Compound, Space group, Case, Functional, Remark, Result
Ba7Sn(BO3)6, R-3, at a temperature of 300 K, DFT-r2SCAN, -, lattice thermal conductivity within one 100 nm grain (a) 0.99 W/(m K); lattice thermal conductivity within one 100 nm grain (b) 0.99 W/(m K); lattice thermal conductivity within one 100 nm grain (c) 1.1 W/(m K)
BiIrS, P213, -, DFT-r2SCAN, -, rms displacement along one axis at 0 K (Bi) 0.028 Å; rms displacement along one axis at 0 K (Ir) 0.027 Å; rms displacement along one axis at 0 K (S) 0.044 Å
Rb2MoAs2O9, P-1, -, DFT-r2SCAN, -, static dielectric constant 8.8
Cu2CdSnTe2S2, Fmm2, at a temperature of 300 K, r2SCAN+rVV10, -, median free path (heat carriers) 82 nm; median speed (heat carriers) 1.8 km/s; median lifetime (heat carriers) 38 ps
barium strontium arsenide BaSr2As4, Fdd2, -, HSE06 with spin–orbit coupling, -, undoped Seebeck coefficient with scattering by density of states (600 K) -908 μV/K; undoped Seebeck coefficient with scattering by density of states (900 K) -608 μV/K
niobium palladium sulfide Nb2PdS5, C2/m, electron carriers, HSE06 with spin–orbit coupling, -, Seebeck coefficient at 300 K (doping 1e+18 per cm³) 24 μV/K; Seebeck coefficient at 300 K (doping 1e+19 per cm³) 24 μV/K; Seebeck coefficient at 300 K (doping 1e+20 per cm³) 20 μV/K; Seebeck coefficient at 300 K (doping 1e+21 per cm³) -19 μV/K
Na2HPO3·5H2O, Pmn21, -, r2SCAN and r2SCAN+rVV10, signs depend on the cell's orientation, ions' part of the Pockels coefficient (r23) 0.40 pm/V; ions' part of the Pockels coefficient (r13) -0.21 pm/V; ions' part of the Pockels coefficient (r51) -0.18 pm/V; ions' part of the Pockels coefficient (r42) 0.22 pm/V; ions' part of the Pockels coefficient (r33) 0.01 pm/V
CsCl-type rhodium aluminide, -, -, DFT-r2SCAN, -, resistivity rise at 300 K 0.39 % per K; resistivity at 77 K 0.48 μΩ cm; resistivity of 8nm wire along best of three axes at 300 K 36 μΩ cm; current weighted mean free path at 300 K 59 nm; Drude lifetime at 300 K 47 fs; electronic thermal conductivity by Wiedemann Franz at 300 K 170 W/(m K)
Nd2HgO4, C2/m, electrons, DFT-HSE06, -, Seebeck coefficient at 600 K (doping 1e+18 per cm³) -617 μV/K; Seebeck coefficient at 600 K (doping 1e+19 per cm³) -419 μV/K; Seebeck coefficient at 600 K (doping 1e+20 per cm³) -226 μV/K; Seebeck coefficient at 600 K (doping 1e+21 per cm³) -59 μV/K
AgAlGeS4, I-4, -, DFT-r2SCAN, -, volume 22.7 Å³ per atom
BaCa2MgSi2O8, P-3, -, DFT-r2SCAN, -, strongest Raman line 876 cm-1; strongest Raman line percent of area 42; strongest Raman line efficiency 35 ×10⁻⁹ per cm per sr; total Raman efficiency 83 ×10⁻⁹ per cm per sr; mean electronic permittivity 3.14
MgCd4Se5, R3m, electrons, HSE06 with spin–orbit coupling, -, Seebeck coefficient at 900 K (doping 1e+18 per cm³) -383 μV/K; Seebeck coefficient at 900 K (doping 1e+19 per cm³) -196 μV/K; Seebeck coefficient at 900 K (doping 1e+20 per cm³) -61 μV/K